In-Ga-Zn oxide (amorphous, 1:4:1 metal atomic ratio), O atom (bonded to 1 In and 2 Ga; 2.76 Å from the defect) at interstitial H (charge -1; as H on metal; nearest metals Zn at 1.6 Å, Ga at 1.8 Å, Ga at 2.4 Å, Ga at 2.8 Å and Ga at 2.9 Å) by HSE06 on r²SCAN geometries (remark: such values missed their lab check; a learned potential made the glass; usually not the lowest form at this charge; includes a lasting rearrangement of the glass) -> electric quadrupole coupling constant C_Q of the O-17 nucleus 5.56 MHz